## a regular In-O bond near the interface of amorphous SiO2 on amorphous InGaZnO4 (model 2), 0.4 Å into the amorphous SiO2 from interface 1, total charge 0, reaction: In-O + H2O → In-OH + H-O
r2SCAN results
remark: one path at one site in one model; the bonds that change differ from those named; an end point may not be fully relaxed; the path dips below its end; not checked against measurements
activation energy of the reverse reaction: 0.12 eV

## Si(100) 2×1 with both atoms of every dimer bearing one F, etch step (*O)2(*SiF)SiF + F(g) → (*O)(*SiF)SiF2 + *O• (F• breaking the Si-O back bond, from the Si side; O inserted in two of its back bonds), cell area 1.18 nm²
HSE06-D3(BJ)//r²SCAN+rVV10 results
remark: this method missed its lab check on barriers; a barrierless path may exist; its electronic state is in doubt; other bonds change too; semilocal DFT tends to lower or remove radicals' barriers; the saddle covers only a later part of the step; the saddle covers only part of the step
Ea,rev: 1.54 eV

## O vacancy in the vicinity of the a-In3GaZn2O8/a-Al2O3 interface, 1.4 Å into the amorphous Al2O3 from interface 2, total charge 0, reaction: the O vacancy + H2 → 2 H on its cations
r²SCAN+rVV10 results
remark: one path at one site in one model; not checked against measurements
activation energy of the reverse reaction: 2.26 eV

## O vacancy in the vicinity of the a-InGaZnO4/a-HfO2 interface, 0.0 Å into the amorphous HfO2 from interface 1, total charge +2, reaction: H in the O vacancy + H on a nearby anion → the vacancy + H2
r2SCAN results
remark: one path at one site in one model; may include a change elsewhere in the stack; the products have a lower arrangement; not checked against measurements
activation energy of the reverse reaction: 0.63 eV
ΔE = E_final − E_initial: 0.54 eV